With r2SCAN+rVV10//rev-vdW-DF2, we obtain for CpH adsorbed on Al-terminated RuAl(100) (remark: the same calculation in rev-vdW-DF2 missed its lab check on binding energies) a free energy of adsorption with harmonic vibrational contributions at 200 °C and 10 Pa of -0.08 eV, a free energy of adsorption with harmonic vibrational contributions at 300 °C and 10 Pa of 0.20 eV and a free energy of adsorption with harmonic vibrational contributions at 400 °C and 10 Pa of 0.48 eV.

Calculations on CH3C(CH2)NH2 adsorbed on the (111) facet of CoSi2 with Si as the terminating layer with optB88-vdW//rev-vdW-DF2 (remark: the same calculation in rev-vdW-DF2 missed its lab check on binding energies) yield a free energy of adsorption with harmonic vibrational contributions at 200 °C and 10 Pa of 0.14 eV, a free energy of adsorption with harmonic vibrational contributions at 300 °C and 10 Pa of 0.40 eV and a free energy of adsorption with harmonic vibrational contributions at 400 °C and 10 Pa of 0.66 eV.

Calculations on the CH2CHI adsorbate on Cu(111) with rev-vdW-DF2 (remark: this method missed its lab check on binding energies) yield a free energy of adsorption with harmonic vibrational contributions at 200 °C and 10 Pa of 0.63 eV, a free energy of adsorption with harmonic vibrational contributions at 300 °C and 10 Pa of 0.87 eV and a free energy of adsorption with harmonic vibrational contributions at 400 °C and 10 Pa of 1.10 eV.

With r2SCAN+rVV10//rev-vdW-DF2, we obtain for H2O* on the Mo/N-terminated β-Mo2N(001) surface (remark: the same calculation in rev-vdW-DF2 missed its lab check on binding energies) a free energy of adsorption with harmonic vibrational contributions at 200 °C and 10 Pa of 0.18 eV, a free energy of adsorption with harmonic vibrational contributions at 300 °C and 10 Pa of 0.39 eV and a free energy of adsorption with harmonic vibrational contributions at 400 °C and 10 Pa of 0.60 eV.

Calculations on C2H6 adsorbed on the Si-terminated (112) surface of tetragonal WSi2 with r2SCAN+rVV10//rev-vdW-DF2 (remark: the same calculation in rev-vdW-DF2 missed its lab check on binding energies) yield a free energy of adsorption with harmonic vibrational contributions at 200 °C and 10 Pa of 0.71 eV, a free energy of adsorption with harmonic vibrational contributions at 300 °C and 10 Pa of 0.89 eV and a free energy of adsorption with harmonic vibrational contributions at 400 °C and 10 Pa of 1.08 eV.

Calculations on NH3 adsorbed on the Al/Sc-terminated Al3Sc(111) surface with RPBE//rev-vdW-DF2 (remark: the same calculation in rev-vdW-DF2 missed its lab check on binding energies) yield a free energy of adsorption with harmonic vibrational contributions at 200 °C and 10 Pa of 0.44 eV, a free energy of adsorption with harmonic vibrational contributions at 300 °C and 10 Pa of 0.65 eV and a free energy of adsorption with harmonic vibrational contributions at 400 °C and 10 Pa of 0.86 eV.

With optB88-vdW//rev-vdW-DF2, we obtain for CH3CH2CH2CH3 adsorbed on the (010) surface of NiSi with mixed Ni/Si termination (lattice parameters b < a < c) (remark: the same calculation in rev-vdW-DF2 missed its lab check on binding energies) a free energy of adsorption with harmonic vibrational contributions at 200 °C and 10 Pa of 0.62 eV, a free energy of adsorption with harmonic vibrational contributions at 300 °C and 10 Pa of 0.85 eV and a free energy of adsorption with harmonic vibrational contributions at 400 °C and 10 Pa of 1.07 eV.

Calculations on the BH2Cl adsorbate on Rh(111) with RPBE//rev-vdW-DF2 (remark: the same calculation in rev-vdW-DF2 missed its lab check on binding energies; some starts fell apart, so it may be short-lived) yield a free energy of adsorption with harmonic vibrational contributions at 200 °C and 10 Pa of -0.27 eV, a free energy of adsorption with harmonic vibrational contributions at 300 °C and 10 Pa of -0.02 eV and a free energy of adsorption with harmonic vibrational contributions at 400 °C and 10 Pa of 0.23 eV.

Calculations on SiClI3 adsorbed on the Si-terminated TiSi(210) surface (b < c < a) with optB88-vdW//rev-vdW-DF2 (remark: the same calculation in rev-vdW-DF2 missed its lab check on binding energies; an adsorbate has partly split; some starts fell apart, so it may be short-lived) yield a free energy of adsorption with harmonic vibrational contributions at 200 °C and 10 Pa of -1.16 eV, a free energy of adsorption with harmonic vibrational contributions at 300 °C and 10 Pa of -0.90 eV and a free energy of adsorption with harmonic vibrational contributions at 400 °C and 10 Pa of -0.65 eV.

With RPBE//rev-vdW-DF2, we obtain for BH3 adsorbed on Co(0001) (remark: the same calculation in rev-vdW-DF2 missed its lab check on binding energies) a free energy of adsorption with harmonic vibrational contributions at 200 °C and 10 Pa of -0.48 eV, a free energy of adsorption with harmonic vibrational contributions at 300 °C and 10 Pa of -0.23 eV and a free energy of adsorption with harmonic vibrational contributions at 400 °C and 10 Pa of 0.02 eV.

Calculations on AlCpI2 adsorbed on Al-terminated θ-CuAl2(001) with rev-vdW-DF2 (remark: this method missed its lab check on binding energies; an adsorbate has partly split) yield a free energy of adsorption with harmonic vibrational contributions at 200 °C and 10 Pa of -0.82 eV, a free energy of adsorption with harmonic vibrational contributions at 300 °C and 10 Pa of -0.55 eV and a free energy of adsorption with harmonic vibrational contributions at 400 °C and 10 Pa of -0.29 eV.

Calculations on CO adsorbed on Si-terminated NbSi2(10-12) with RPBE//rev-vdW-DF2 (remark: the same calculation in rev-vdW-DF2 missed its lab check on binding energies) yield a free energy of adsorption with harmonic vibrational contributions at 200 °C and 10 Pa of 0.12 eV, a free energy of adsorption with harmonic vibrational contributions at 300 °C and 10 Pa of 0.34 eV and a free energy of adsorption with harmonic vibrational contributions at 400 °C and 10 Pa of 0.57 eV.